Simulation summary

Calculations on the (10-10) facet of manganese zinc carbide (Mn2ZnC) (P6_3/mmc, no. 194) (9.7 Å thick film) with GGA-PBEsol yield a density of states within about 0.2 eV of the Fermi energy of 0.705 states/eV per atom, a degree of spin polarisation around EF of 4.01 % and a maximum local spin moment of 2.678 Bohr magnetons. Calculations on the (101) surface of Co4PdAl5 (P4/mmm) (11.0 Å film) with BEEF-vdW yield a density of states within about 0.2 eV of the Fermi energy of 0.543 states/eV per atom, a degree of spin polarisation around EF of -1.15 % and a maximum local spin moment of 1.466 Bohr magnetons. With rev-vdW-DF2, we obtain for a neutral Pt-on-Y antisite in Y2Pt2Bi (P4/mbm) (30-atom cell) a density of states within about 0.4 eV of the Fermi energy of 0.469 states/eV per atom. Calculations on intermetallic Y8InSn5 (I-4, no. 82) with r2SCAN+SOC yield a density of states within about 0.4 eV of the Fermi energy of 0.472 states/eV per atom. With HLE17, we obtain for the (010) facet of magnesium cadmium sulfide (Mg2CdS3) (Fdd2, no. 43) (18.1 Å thick film) a VBM depth below vacuum of 7.6 eV. With r²SCAN, we obtain for intermetallic RhPt6Au (P4/mmm, no. 123) a density of states within about 0.4 eV of the Fermi energy of 1.425 states/eV per atom. Calculations on intermetallic MoPd3 (I4/mmm, no. 139) with SevenNet-0 (machine-learned potential) yield an elastic stiffness constant C44 of 67.25 GPa and a Poisson's ratio νH in the Hill approximation of 0.410. With SevenNet-l3i5 (machine-learned potential), we obtain for Ca2SiO4 (C2/c) a formation energy from the elements of -3.0 eV per atom. As measured, Ca2SiO4 (orthorhombic) has a formation enthalpy of -2318 kJ/mol. With r²SCAN, we obtain for a neutral Ga vacancy (next to 4 N) in GaAl3N3P (Cm) (32-atom cell, from the pure elements) an E_f of 5.7 eV. With HLE16, we obtain for As substituting for Se (3-fold site) in RbTlCdSe2 (C2/m) (1 in 12) a total magnetic moment per cell of 0.997 Bohr magnetons and a maximum local spin moment of 0.389 Bohr magnetons. With GGA-PBEsol, we obtain for a Te-on-As substitution in lithium barium arsenide (Li4BaAs2) (R-3m, no. 166) (substituted fraction x = 1/14) a computed largest eigenvalue gap in the neighborhood of the Fermi level of 0.647 eV and a computed electronic gap between occupied and empty levels of 0.000 eV. With WC, we obtain for Al2Te2Se (I41md) a formation energy from the elements of -0.5 eV per atom. Calculations on the intermetallic V3CoNi2(110) surface (P4/mmm, no. 123) (3.5 Å thick film) with r2SCAN+rVV10 yield a surface formation energy of 3.1 J/m^2. Calculations on the intermetallic MnRuCoSn(110) surface (F-43m, no. 216) (4.3 Å thick film) with GGA-PBEsol yield a density of states within about 0.2 eV of the Fermi energy of 1.225 states/eV per atom, a degree of spin polarisation around EF of 7.37 % and a maximum local spin moment of 2.824 Bohr magnetons. With HSEsol+SOC, we obtain for the (100) facet of silver vanadium fluoride (AgVF6) (C2/m, no. 12) (3.9 Å thick film) a computed smallest direct gap of 2.239 eV. With optPBE-vdW, we obtain for the intermetallic TaPd5Al4(110) surface (P4/mmm, no. 123) (4.2 Å thick film) (remark: doubtful) a density of states within about 0.2 eV of the Fermi energy of 0.474 states/eV per atom. With HISS, we obtain for intermetallic Ca2Pt4AuSn3 (C222, no. 21) a density of states within about 0.4 eV of the Fermi energy of 0.319 states/eV per atom. Calculations on the (100) facet of rubidium palladium hydride (Rb2PdH4) (I4/mmm, no. 139) (6.0 Å thick film) with r2SCAN+rVV10 yield a VBM depth below vacuum of 4.6 eV. With r2SCAN+SOC, we obtain for a Pb-on-Ta substitution in ordered Ta0.5Nb0.5Ru3 (I4/mmm, no. 139) (substituted fraction x = 1/4) a density of states within about 0.4 eV of the Fermi energy of 1.086 states/eV per atom. With DFT-LDA, we obtain for the intermetallic VMo(110) surface (Pm-3m, no. 221) (10.7 Å thick film) an electron work function of 4.5 eV. Calculations on the intermetallic BaRh2Zn2(100) surface (I4/mmm, no. 139) (4.5 Å thick film) with GGA-PBEsol (remark: doubtful) yield a density of states within about 0.2 eV of the Fermi energy of 0.863 states/eV per atom. With HSE, we obtain for the AuAsO3(100) surface (C2/m, no. 12) (9.7 Å thick film) a computed smallest direct gap of 0.888 eV. Calculations on yttrium zirconium arsenide (Y2ZrAs3) (I4/mmm, no. 139) with r²SCAN yield a lattice parameter a of 4.026 Å, a c-axis length of 17.02 Å, a calculated density of 5.944 g/cm^3, an average nearest-neighbor distance ⟨dNN⟩ of 2.799 Å and a smallest interatomic separation of 2.758 Å. With GGA-PBEsol, we obtain for Te substituting for I (site 1 of 2) in RbKPb2I6 (R3) (1 in 18) (remark: doubtful: the moment doesn't fit the electron count, so bands are partly filled on this k-mesh) a total magnetic moment per cell of 0.778 Bohr magnetons and a maximum local spin moment of 0.386 Bohr magnetons.